| Compound | Space group | Functional | Remark | Formation energy [eV per atom] |
|---|---|---|---|---|
| AgGaAl₅ | No. 123 | rev-vdW-DF2 | doubtful: it includes the strain energy of another functional's geometry | 0.1 |
| W₂SnS₃Se₃ | No. 8 | rVV10 | - | -0.4 |